[r2SCAN] monoclinic zirconia in P2₁/c, calcium–niobium defect pair (Ca(Zr)–Nb(Zr)), in the q = -1 charge state (remark: such values missed their lab check, which had only other elements): initial-state Zr 3d core-level binding energy shift relative to the pristine crystal for an atom 3.1 Å from the defect center = -0.36 eV, initial-state Zr 3d core-level binding energy shift relative to the pristine crystal for an atom 4.2 Å from the defect center = -0.37 eV
[r2SCAN] HZO (HfZrO₄) in Pc, carbon–strontium defect pair (C(O)–Sr(Hf)), polar orthorhombic, layer-by-layer Hf/Zr ordering on (001), defect charge -2, O site (nearest neighbors: 2 Hf at 2.12–2.24 Å, 2 Zr at 2.15–2.26 Å) (remark: such values missed their lab check, which had only other elements): initial-state Zr 3d core-level binding energy shift relative to the pristine crystal for an atom 2.6 Å from the defect center = -1.24 eV, initial-state Zr 3d core-level binding energy shift relative to the pristine crystal for an atom 2.8 Å from the defect center = -0.61 eV
[r2SCAN] zircon-type ZrSiO₄, yttrium replacing zirconium, in the q = -1 charge state (remark: such values missed their lab check, which had only other elements): Zr 3d ΔBE (initial state, defective minus perfect crystal, 4-atom average at 3.6 Å from the defect center) = -0.32 eV